Crystal & Symmetry & Case & Method & Remark & Result \\
\hline
Ge4SeS3 & P-1 & Mg on Ge's site, an ordered alloy, on the 2i site with 3 S neighbours at a mean 2.44 Å, with the pure elements as reservoirs & HSE06 & not checked against measurements & defect formation energy at mid-gap -1.91 eV; equilibrium charge state for a mid-gap Fermi level 0.00 e; E_f(q = 0, EF = E_VBM) -1.91 eV \\
rhombohedral TiZrPb2O6 & R3m & point defect Co_Ti, chemical potentials referenced to the elemental phases & HSE06 & a hybrid suits this metal reservoir poorly; not checked against measurements & defect formation energy at mid-gap 5.60 eV; equilibrium charge state for a mid-gap Fermi level -2 e; E_f(q = +3, EF = E_VBM) 6.90 eV; E_f(q = -1, EF = E_VBM) 8.14 eV; E_f(q = -2, EF = E_VBM) 9.52 eV \\
cubic AlGa3P4 & P-43m & point defect Sc_Ga, atomically ordered alloy, each species in equilibrium with its pure elemental phase & rev-vdW-DF2 with HSE06 band edges & not checked against measurements & defect formation energy at mid-gap -0.40 eV; equilibrium charge state for a mid-gap Fermi level 0.00 e \\
rock-salt PbSe & Fm-3m & interstitial Na, with the pure elements as reservoirs & rev-vdW-DF2 with HSE06 band edges & a lower state may be missing; not checked against measurements & defect formation energy at mid-gap 0.02 eV; equilibrium charge state for a mid-gap Fermi level 1 e \\
AlSb & - & point defect Li_i, chemical potentials referenced to the elemental phases & rev-vdW-DF2 with HSE06 band edges & a lower state may be missing; not checked against measurements & defect formation energy at mid-gap -0.25 eV; equilibrium charge state for a mid-gap Fermi level 1 e \\
stibnite Sb2S3 & - & point defect Pd_Sb, 4c site, 5 sulfur neighbours, average distance 2.70 Å, chemical potentials fixed at the pure-element values & rev-vdW-DF2 with HSE06 band edges & not checked against measurements & defect formation energy at mid-gap 0.99 eV; equilibrium charge state for a mid-gap Fermi level -1 e \\
cubic Zn4SeS3 & P-43m & point defect Fe_i, atomically ordered alloy, each species in equilibrium with its pure elemental phase & HSE06 & a lower state may be missing; a hybrid suits this metal reservoir poorly; not checked against measurements & defect formation energy at mid-gap 1.80 eV; equilibrium charge state for a mid-gap Fermi level 1 e; E_f(q = +2, EF = E_VBM) -1.05 eV; E_f(q = +1, EF = E_VBM) 0.28 eV; E_f(q = 0, EF = E_VBM) 3.22 eV \\
luzonite-type AlGa3As4 & - & point defect Gd_Ga, atomically ordered alloy, each species in equilibrium with its pure elemental phase & rev-vdW-DF2 with HSE06 band edges & the guest's 4f shell is frozen; not checked against measurements & defect formation energy at mid-gap 0.04 eV; equilibrium charge state for a mid-gap Fermi level 0.00 e \\
rhombohedral Bi2Se3 & R-3m & point defect Br_Se, 6c site, 3 bismuth neighbours, average distance 2.85 Å, chemical potentials fixed at the pure-element values & r²SCAN+rVV10 with HSE06 band edges & not checked against measurements & defect formation energy at mid-gap -0.51 eV; equilibrium charge state for a mid-gap Fermi level 1 e \\
ZrHfO4 & P-1 & point defect Re_Hf, atomically ordered alloy, each species in equilibrium with its pure elemental phase & rev-vdW-DF2 with HSE06 band edges & not checked against measurements & defect formation energy at mid-gap 7.43 eV; equilibrium charge state for a mid-gap Fermi level 1 e \\
rutile MgF2 & P42/mnm & Ir on Mg's site, with the pure elements as reservoirs & HSE06 & a hybrid suits this metal reservoir poorly; not checked against measurements & defect formation energy at mid-gap 8.36 eV; equilibrium charge state for a mid-gap Fermi level 1 e; E_f(q = +2, EF = E_VBM) 1.83 eV; E_f(q = +1, EF = E_VBM) 3.62 eV; E_f(q = 0, EF = E_VBM) 9.38 eV; E_f(q = -1, EF = E_VBM) 17.03 eV \\
Ge & - & point defect Ti_Ge, chemical potentials referenced to the elemental phases & rev-vdW-DF2 with HSE06 band edges & an unsure finite-size correction; not checked against measurements & defect formation energy at mid-gap 1.55 eV \\